Formula, Space group, Theory, Result
orthorhombic Sr6PtHg3, #71, DFT-r2SCAN, mean atomic volume 34.4 Å^3/atom
tetragonal Ag2TiCl6, #136, r2SCAN+U+rVV10, calculated Eg^dir 1.40 eV